DFT results

The neutral point defect V_Mg (14-fold site) in Mg4Zn3 in P6/mmm, #191 (42-atom cell) was studied in DFT-PBEsol, where its DOS within ~0.4 eV of EF equals 0.346 states/eV per atom.
Within r2SCAN+SOC, the point defect Ti_Ta (site 2 of 3) in Ta3Nb2VC6 in P3m1, #156 (1 in 12) (remark: doubtful: the cells may differ in a second way, such as a distortion that only some of them made, so their differences needn't come from the stated change) is found to have a DOS within ~0.4 eV of EF of 0.352 states/eV per atom.
The neutral point defect V_Ba in Ba2RuSnO6 in Fm-3m, #225 (30-atom cell) was studied in DFT-r2SCAN, where its DOS within ~0.4 eV of EF equals 0.280 states/eV per atom, its electron spin polarization in an energy window around EF equals -82.22 %, its net magnetic moment of the simulation cell (spin only) equals 8.408 Bohr magnetons and its maximum local spin moment equals 1.924 Bohr magnetons.
Hf substituting for Ti in Ti2NbAl9 in I4/mmm (1 in 8) was studied in AM05, where its DOS within ~0.4 eV of EF equals 0.346 states/eV per atom.
The neutral point defect V_Mg (site 2 of 7) in Mg14NiSn in Amm2, #38 (32-atom cell) was studied in DFT-HSE06, where its DOS within ~0.4 eV of EF equals 0.332 states/eV per atom.
The point defect Mg_Ta in CuAl2-type Ta2Ni in I4/mcm, #140 (1 in 16) was studied in WC, where its DOS within ~0.4 eV of EF equals 0.921 states/eV per atom.
Within DFT-PBEsol, the point defect Sb_Ge (next to 4 Sn) in SnGe2 in I-4m2, #119 (1 in 20) is found to have a DOS within ~0.4 eV of EF of 0.169 states/eV per atom.
The point defect In_Sn (site 1 of 3) in Sn5Te6 in C2/m, #12 (1 in 15) was studied in rev-vdW-DF2, where its DOS within ~0.4 eV of EF equals 0.485 states/eV per atom.
Within DFT-HSE06, the point defect Fe_Mo in Cr3Si-type Mo3Al (16.7% Fe) is found to have a DOS within ~0.4 eV of EF of 0.428 states/eV per atom.
Hf3Ti2Sb3 in P63/mcm, #193 was studied in DFT-PBEsol, where its DOS within ~0.4 eV of EF equals 0.842 states/eV per atom.
Within DFT (LDA), Sc4Ru7Ge6 in Im-3m is found to have a DOS within ~0.4 eV of EF of 0.725 states/eV per atom.
The neutral point defect O_i in BaCa2Zn2Ga2 in R-3m, #166 (28-atom cell) was studied in DFT-PBEsol (remark: doubtful: the average over energy may be far from the value at the Fermi level itself, and can even change the other way), where its DOS within ~0.4 eV of EF equals 0.539 states/eV per atom.
Within vdW-DF-cx, the point defect Co_Zn (12-fold site) in Hf3Zn3N in Fd-3m, #227 (1 in 12) is found to have a DOS within ~0.4 eV of EF of 0.581 states/eV per atom.
Within HSE12s, Ag5ZnAs in P4/mmm, #123 is found to have a DOS within ~0.4 eV of EF of 0.236 states/eV per atom.
Within DFT-r2SCAN, the neutral point defect V_Ba (12-fold site) in Ba3LaFe2O9 in P-3m1, #164 (30-atom cell) is found to have a DOS within ~0.4 eV of EF of 0.182 states/eV per atom, an electron spin polarization in an energy window around EF of 3.78 %, a net magnetic moment of the simulation cell (spin only) of 12.82 Bohr magnetons and a maximum local spin moment of 2.667 Bohr magnetons.
Ir4Pt2Al3Co3 in I4/mmm, #139 was studied in rVV10, where its DOS within ~0.4 eV of EF equals 0.909 states/eV per atom, its electron spin polarization in an energy window around EF equals -2.67 % and its maximum local spin moment equals 1.549 Bohr magnetons.
Within BEEF-vdW, CaTi2O4 in Cmcm is found to have a DOS within ~0.4 eV of EF of 0.486 states/eV per atom.
Within DFT-HSE06, a neutral Sn vacancy in Mg3Ag3Sn in P63/m (28-atom cell) is found to have a DOS within ~0.4 eV of EF of 0.289 states/eV per atom.
Zn substituting for Al (next to 12 Sc) in Sc5Al3 in C2/m (1 in 12) was studied in DFT-HSE06, where its DOS within ~0.4 eV of EF equals 0.647 states/eV per atom.
The point defect Ga_Al (next to 2 Al and 6 Au) in La2Au7Al3 in P2/m, #10 (1 in 6) was studied in DFT-r2SCAN, where its DOS within ~0.4 eV of EF equals 0.427 states/eV per atom.
Within MS2, Ti2MoAl2 in P-1, #2 is found to have a DOS within ~0.4 eV of EF of 0.703 states/eV per atom.
Within HSE12s, SrCaIr2Si2 in P4mm, #99 is found to have a DOS within ~0.4 eV of EF of 0.399 states/eV per atom.
W substituting for Ti in Zr3Ti2Sb3 in P63/mcm (1 in 8) was studied in r2SCAN+rVV10, where its DOS within ~0.4 eV of EF equals 0.821 states/eV per atom.
Within DFT (LDA), the point defect Sn_Sb (next to 1 Ga and 3 In) in InGa2AsSb2 in P3m1, #156 (1 in 8) is found to have a DOS within ~0.4 eV of EF of 0.130 states/eV per atom.